The (110) surface of FeCo5Al4 in P4/mmm (8.0 Å film) was studied in r2SCAN meta-GGA, where its mean density of states in a window of roughly ±0.2 eV centred on E$_{F}$ equals 0.402 states/eV per atom, its degree of spin polarisation around E$_{F}$ equals -2.40 % and its max. atomic spin moment m$_{s}$ equals 3.111 μ_B.
A (0001) surface slab of Sc$_{4}$Ir$_{2}$Si (roughly 15 angstroms thick, using the ordered phase's crystallographic axes, outermost scandium atoms replaced by yttrium) was studied in DFT (PBEsol), where its mean density of states in a window of roughly ±0.2 eV centred on E$_{F}$ equals 0.526 states/eV per atom.
Within r2SCAN meta-GGA, the (100) surface of Fe8Ni in I4/mmm (8.4 Å film) is found to have a mean density of states in a window of roughly ±0.2 eV centred on E$_{F}$ of 0.895 states/eV per atom, a degree of spin polarisation around E$_{F}$ of -70.74 % and a max. atomic spin moment m$_{s}$ of 3.239 μ_B.
Within HSE06 hybrid DFT, a (001) film of Hf2Pd2Au (about 10 Å thick (on the ordered crystal's own axes), with Ag for the outermost Au) is found to have a mean density of states in a window of roughly ±0.2 eV centred on E$_{F}$ of 0.534 states/eV per atom.
Within DFT (PBEsol), Co3Cu5 in R-3m is found to have a mean density of states in a window of roughly ±0.2 eV centred on E$_{F}$ of 0.851 states/eV per atom, a degree of spin polarisation around E$_{F}$ of -60.23 %, a Voigt–Reuss–Hill shear modulus of 76.71 GPa, a polycrystalline Young's modulus (Hill) of 202.6 GPa, an elastic tensor component C$_{11}$ of 329.4 GPa and an elastic tensor component C$_{12}$ of 144.9 GPa.
Y$_{2}$TeSe(110) surface in P4mm (d$_{slab}$ = 5.8 Å) was studied in r2SCAN meta-GGA, where its mean density of states in a window of roughly ±0.2 eV centred on E$_{F}$ equals 0.472 states/eV per atom.
Within rev-vdW-DF2, the (010) surface of Sr2Ag2Ge in C2/c (6.0 Å film) is found to have a mean density of states in a window of roughly ±0.2 eV centred on E$_{F}$ of 0.698 states/eV per atom.
Within DFT (PBEsol), MnCu$_{3}$Al$_{4}$(110) surface in P4/mmm (d$_{slab}$ = 6.2 Å) is found to have a mean density of states in a window of roughly ±0.2 eV centred on E$_{F}$ of 0.350 states/eV per atom, a degree of spin polarisation around E$_{F}$ of -23.01 % and a max. atomic spin moment m$_{s}$ of 2.854 μ_B.
Within r2SCAN meta-GGA, IrCo$_{2}$ in C2/m is found to have a mean density of states in a window of roughly ±0.2 eV centred on E$_{F}$ of 0.729 states/eV per atom, a degree of spin polarisation around E$_{F}$ of -52.49 % and a max. atomic spin moment m$_{s}$ of 1.998 μ_B.
The (10-10) surface of Ni2Zn2Ge in P-3m1 (10.2 Å film) was studied in r²SCAN+rVV10, where its mean density of states in a window of roughly ±0.2 eV centred on E$_{F}$ equals 0.411 states/eV per atom.
BaPtPdAl2 in Cmme was studied in r2SCAN meta-GGA, where its mean density of states in a window of roughly ±0.2 eV centred on E$_{F}$ equals 0.597 states/eV per atom.
Within DFT (PBEsol), V$_{3}$W$_{3}$Cr$_{2}$ in Immm is found to have a mean density of states in a window of roughly ±0.2 eV centred on E$_{F}$ of 0.574 states/eV per atom, a Voigt–Reuss–Hill shear modulus of 102.3 GPa, a polycrystalline Young's modulus (Hill) of 272.0 GPa, a ν$_{H}$ of 0.329, a polycrystalline longitudinal sound velocity of 5.696 km/s and a polycrystalline transverse sound velocity of 2.874 km/s.